Within DFT-PBEsol, the solute Fe on the (111) surface of Pt (space group Fm-3m) (unreconstructed, with the B step (close-packed, with a triangular microfacet), on the vicinal (332) surface with terraces 12.8 Å wide, one Fe per 8.3 Å of step, with Fe as an adatom on the terrace, in an fcc hollow) is found to have a magnetic moment on the Fe atom of 3.3 μB.

A Fe dopant on a Ta site (FeTa) in ditantalum carbide (Ta2C) (space group P-3m1) was studied in PBEsol on r²SCAN geometries, where its magnetic moment on the Fe atom equals 1.72 μB.